Computed values

ZrTi2Sn2Se10 in #12, sheet, layer number N = 1 by r2SCAN+D3(BJ) -> enthalpy of formation -0.9 eV per atom
TaW3GeSi7 in #99 by DFT (LDA) (remark: doubtful: it includes the strain energy of another functional's geometry) -> enthalpy of formation -0.4 eV per atom
Rb2MgZn2Se4 in C2/m by DFT-PBEsol -> enthalpy of formation -1.0 eV per atom
CoNi4Cu5 in #12 by DFT-PBEsol -> enthalpy of formation 0.1 eV per atom
Y4Zn3Al in R-3m by DFT-PBEsol -> enthalpy of formation -0.4 eV per atom
B19 VPt by r2SCAN+SOC (remark: doubtful: it includes the strain energy of another functional's geometry) -> enthalpy of formation -0.6 eV per atom
ScPdNiGa in F-43m by SevenNet-l3i5 (machine-learned potential) -> enthalpy of formation -0.7 eV per atom
Ag4Cu in #123 by SevenNet-0 (machine-learned potential) -> enthalpy of formation 0.0 eV per atom
MnFe3Co2 in #65 by r2SCAN+rVV10 (remark: doubtful: it includes the strain energy of another functional's geometry) -> enthalpy of formation -0.1 eV per atom
Pd13Te3 in #227 by BEEF-vdW (remark: doubtful: it includes the strain energy of another functional's geometry) -> enthalpy of formation -0.2 eV per atom
Ni7Li5 in Pmm2 by DFT-r2SCAN -> enthalpy of formation 0.1 eV per atom
LiCuIn4As2S4 in #31 by PET-OMat-S (machine-learned potential) -> enthalpy of formation -0.5 eV per atom